{"formula": "TaFeTe3", "sg": "P2_1/m", "case": "spins alternating (010) planes", "xc": "HSE06+D3(BJ)", "remark": "doubtful: it includes the strain energy of another functional's geometry", "ΔE relative to the FM-initialized calculation [meV per Fe atom]": -98.80}
{"formula": "Fe4Pd3Pt", "sg": "I4/mmm", "case": "spins alternating (001) planes", "xc": "rMS-RPBEl", "remark": "doubtful: it includes the strain energy of another functional's geometry", "ΔE relative to the FM-initialized calculation [meV per Fe atom]": 47.29}
{"formula": "Fe7Pd3", "sg": "C2/m", "case": "no spin", "xc": "HSE", "remark": "doubtful: it includes the strain energy of another functional's geometry", "ΔE relative to the FM-initialized calculation [meV per Fe atom]": 2466}
{"formula": "AuPd3Fe2", "sg": "P4/mmm", "case": "no spin", "xc": "GGA-PBEsol", "remark": "doubtful", "ΔE relative to the FM-initialized calculation [meV per Fe atom]": 837.5}